CaMnC2O6 (R-3): calculated and measured properties

Lattice constant c. Calculations give 16.11 Å with GGA-PBEsol, 16.23 Å with r²SCAN and 16.45 Å with HSE. Measurements give 16.34 Å (kutnohorite) and 16.36 Å (kutnahorite).

Density. Calculations give 3.19 g/cm³ with r²SCAN, 3.226 g/cm³ with GGA-PBEsol, 3.24 g/cm³ with r²SCAN+rVV10, 3.17 g/cm³ with r²SCAN+U and 3.149 g/cm³ with HSE. Experiment gives 3.12 g/cm³ (kutnohorite) and 3.1 g/cm³ (kutnahorite).

Lattice constant a. Calculations give 4.887 Å with HSE, 4.895 Å with r²SCAN and 4.878 Å with GGA-PBEsol. Measurements give 4.85 Å (kutnohorite).